Simulation summary

- layered CoLiO2: r2SCAN, of the electrons alone, at long wavelengths optical refractive index 2.449, double refraction 0.697
- NbKO3 (Pnma): PBEsol, of the electrons alone, at long wavelengths optical refractive index 2.383, double refraction 0.049 [experiment: NbKO3 (Amm2): refractive index = 2.33 (at 633 nm), size of the birefringence = 0.1478 (single crystal)]
- ThCuKTe3 (Cmcm): r2SCAN, of the electrons alone optical refractive index 2.618
- Na3O(NO2) (Amm2): r2SCAN, of the electrons alone, at long wavelengths optical refractive index 1.762, double refraction 0.320
- NaSrCoH6 (F-43m): r2SCAN, of the electrons alone, at long wavelengths optical refractive index 1.870, double refraction 0.000
- glaserite-type V2ScK3O8: r2SCAN, of the electrons alone, at long wavelengths optical refractive index 1.834, double refraction 0.028
- TiO2 (P2/m): r2SCAN, of the electrons alone, at long wavelengths optical refractive index 2.522, double refraction 0.300 [experiment: TiO2 (anatase, I41/amd): refractive index = 2.55 (in air); TiO2 (phase not stated): size of the birefringence = 0.287 (single crystal)]
- AgTiF5 (Immm): r2SCAN, of the electrons alone, at long wavelengths optical refractive index 1.688, double refraction 0.157
- PtGeSe (P213): r2SCAN, of the electrons alone, at long wavelengths optical refractive index 4.496, double refraction 0.000
- Al2BeS4 (I-4): HSE06, of the electrons alone, at long wavelengths optical refractive index 2.149, double refraction 0.004
- K3NbO8 (I-42m): r2SCAN, of the electrons alone, at long wavelengths optical refractive index 1.632, double refraction 0.005
- HfMgAc2O6 (P21/c): PBEsol, of the electrons alone, at long wavelengths optical refractive index 2.174, double refraction 0.022
- NaOCN (R3m): r2SCAN, of the electrons alone, at long wavelengths optical refractive index 1.463, double refraction 0.244 [experiment: refractive index = 1.389 (F5_1 type, at 589 nm, in the basal plane)]
- YBO3 (R-3c): r2SCAN, of the electrons alone, at long wavelengths optical refractive index 1.784, double refraction 0.078
- TiFeTe (F-43m): r2SCAN, of the electrons alone optical refractive index 4.384, double refraction 0.000
- SnK2F6 (P31c): r2SCAN, of the electrons alone, at long wavelengths optical refractive index 1.410, double refraction 0.013